According to r²SCAN+D3(BJ), W2MoS6 (Cm) has an avg. interlayer spacing of 6.165 angstrom.

According to r²SCAN+D3(BJ), RhTeCl (C2/m) has an avg. interlayer spacing of 5.709 angstrom.

According to HSE06+D3, InSbSTe2 (Pm) has an avg. interlayer spacing of 9.919 angstrom.

According to HSE06+D3, Cd2SnBr6 (C2/m) has an avg. interlayer spacing of 6.481 angstrom.

At the r²SCAN+D3(BJ) level, ZrTi2SnSe8 (P2/m) shows an avg. interlayer spacing of 6.060 angstrom.

According to r²SCAN+D3(BJ), Pt3Se4Te2 (Cm) has an avg. interlayer spacing of 5.151 angstrom.

According to HSE06+D3, ordered Hf0.6Zr0.2Ti0.2Se2 (Cm) has an avg. interlayer spacing of 6.297 angstrom.

According to r²SCAN+rVV10, MnGeSe4 (P2/m) has an avg. interlayer spacing of 5.999 angstrom.